Formula  Space group  System  Theory  Result
ordered Sn<sub>0.25</sub>Si<sub>0.25</sub>Ge<sub>0.5</sub>  Cm  -  MACE-MPA-0 (machine-learned potential)  volume 25.3 Å³/atom
ordered Mg<sub>0.75</sub>Zn<sub>0.25</sub>O  Pm-3m  -  GW (G₀W₀@PBE)  calculated band gap 4.46 eV
WS<sub>2</sub> (tungsten disulphide)  -  two-dimensional (2D) nanosheet  PET-OMat-S+D3(BJ) (machine-learned potential)  lowest optical phonon at the zone centre (negative if imaginary) 290.7 cm⁻¹
SrWO<sub>2</sub>Se  P4/mmm  -  PET-OMat-S (machine-learned potential)  bulk modulus 103 GPa